Formula	Space group	Functional	Atomic volume [Å3/atom]
Ba5Si4O8Cl10	#164	DFT-r2SCAN	24.9